Calculated properties

At the ωB97M-V on a saddle from the learned potential OrbMol-v2 level, the gas-phase ligand exchange Rh(EtCp)(CO)2 + Al(CH3)3 → Rh(CH3)(CO)2 + Al(EtCp)(CH3)2 (remark: not checked against measurements; DFT didn't confirm this saddle) shows a saddle-point electronic energy relative to the reactant asymptote on the singlet PES (step 2 of 2) of 30.9 kJ/mol.

According to r2SCAN, interstitial He at the core of the basal 90° Shockley partial dislocation with Si core atoms in SiC (carborundum) (space group #186) (4H polytype, Burgers vector 1/3⟨1-100⟩, line along ⟨11-20⟩, glide plane (0001), core structure: glide set, with the single-period reconstruction, one defect per 12.3 Å of line) has a nearest-neighbour distance of He in the bulk, charge state 0 of 2.01 Å, a Löwdin charge of He in the bulk, charge state 0 of 0.11 e and a ΔV$_{rel}$ (bulk, q = 0) of 3.5 Å^3.

According to DD-RSH-CAM, a lead-for-zinc substitution in MgZnO$_{2}$ (space group #26) (alloy with an ordered atomic arrangement) has a shortest Pb–O bond length, q = +2 of 2.02 Å, a displacement of Pb from the lattice site in charge state +2 of 0.07 Å, a shortest Pb–O bond length, q = +1 of 2.15 Å, a displacement of Pb from the lattice site in charge state +1 of 0.02 Å, a shortest Pb–O bond length, q = 0 of 2.28 Å and a displacement of Pb from the lattice site in charge state 0 of 0.05 Å.

At the r2SCAN on HSE06 geometries level, the lithium–gold complex (Li$_\text{i}$–Au$_\text{Si}$) in elemental silicon-I (charge +1, spin 3/2, about C3v symmetry, nucleus: Si with 4 Si at 2.35 to 2.36 Å, 5.86 Å from the atom with the most spin, mean of 3 alike) (remark: the ground state is unsure; the isotropic part lacks core polarization) shows an isotropic hyperfine interaction with the ²⁹Si nucleus of -6.68 MHz and an anisotropic part b of the silicon-29 hyperfine interaction (where A∥ = a + 2b) of -1.77 MHz.